DFT-r2SCAN run on Pd4LaBaGe2Si2 (P4/mmm) finished: modulus of elasticity in shear = 36 GPa, Young's modulus (Y) = 94 GPa
DFT-r2SCAN run on ZnAu6Ag3 (P2_1/m) finished: modulus of elasticity in shear = 24 GPa, Young's modulus (Y) = 69 GPa
r2SCAN+U run on NiBaO3 (R-3m) finished: modulus of elasticity in shear = 40 GPa, Young's modulus (Y) = 107 GPa
r2SCAN+rVV10 run on AgLiSiTe3 (Cc) finished: modulus of elasticity in shear = 11 GPa, Young's modulus (Y) = 30 GPa
DFT-r2SCAN run on Fe2GaB2 (Pmmn) finished: modulus of elasticity in shear = 92 GPa, Young's modulus (Y) = 237 GPa
DFT-r2SCAN run on Al2Cu3La (Cmmm) finished: modulus of elasticity in shear = 55 GPa, Young's modulus (Y) = 139 GPa
DFT-PBEsol run on SnWO4 (P213) finished: modulus of elasticity in shear = 16 GPa, Young's modulus (Y) = 38 GPa
DFT-r2SCAN run on RbTi5N6 (P-3m1) finished: modulus of elasticity in shear = 129 GPa, Young's modulus (Y) = 321 GPa
DFT-r2SCAN run on Ac3BSe6 (Cmc2_1) finished: modulus of elasticity in shear = 18 GPa, Young's modulus (Y) = 48 GPa
DFT-r2SCAN run on Ni2AgO4 (P2/m) finished: modulus of elasticity in shear = 38 GPa, Young's modulus (Y) = 99 GPa
DFT-r2SCAN run on Rh4Ga4Cu6YLaO24 (P23) finished: modulus of elasticity in shear = 103 GPa, Young's modulus (Y) = 268 GPa
DFT-r2SCAN run on GaKTe2 (I4/mcm) finished: modulus of elasticity in shear = 13 GPa, Young's modulus (Y) = 32 GPa